First-principles data

formula & space group & case & method & remark & result \\
\hline
a-InGaZnO4 model prepared by cooling at 270 K/ps & - & O atom (bonded to 2 In and 1 Ga; 3.71 Å from the defect) at interstitial H (charge +1; as a hydroxyl; nearest metals Zn at 2.2 Å, Ga at 2.4 Å, Zn at 2.6 Å, Zn at 2.7 Å and In at 2.7 Å) & r2SCAN & not checked against measurements; a learned potential made the glass; without the cell's charged background, about 0.2 eV higher per unit of positive charge; with the core hole its sign may differ & initial-state ΔBE(O 1s) vs. the O mean in the defect-free film 0.45 eV; change in the atom's initial-state O 1s binding energy on introducing the defect 0.15 eV \\
CaCo2Si2 & I4/mmm, no. 139 & - & RPBE & not checked against measurements & ρλ along the a axis at constant λ 17.7 ×10⁻¹⁶ Ω m²; product of bulk resistivity and electron mean free path for current along c, with constant mean free path 12.8 ×10⁻¹⁶ Ω m²; product of bulk resistivity and electron mean free path, averaged over current directions, with constant mean free path 15.7 ×10⁻¹⁶ Ω m² \\
beta-Si3N4 & P63/m & vacancy of Si next to interstitial H, in its lowest form at each charge & DD-r²SCAN & not checked against measurements & minimum principal component of the elastic dipole tensor, charge state -3, Fermi level at the valence band maximum (positive for expansion) 2.7 eV; intermediate principal value of the force dipole tensor (elastic dipole, positive for dilation of the crystal) in the -3 charge state, EF at the valence band top 10.0 eV; P1 in the -3 charge state for EF = Ev (elastic dipole principal values ordered P1 ≥ P2 ≥ P3, positive for dilatation of the crystal) 13.3 eV \\
diamond cubic Si & - & Al_Si-Sb_Si complex, charge 0, atom: Si with 3 Si at 2.34 Å and 1 Al at 2.40 Å, 2.4 Å from the defect & PBEsol ΔSCF on r²SCAN geometries & such values missed their lab check; one k-point can split like atoms by about 0.3 eV; the frozen core may make Si's shifts 10 to 20% too large & Si 2p binding energy shift with respect to the pristine bulk -0.49 eV \\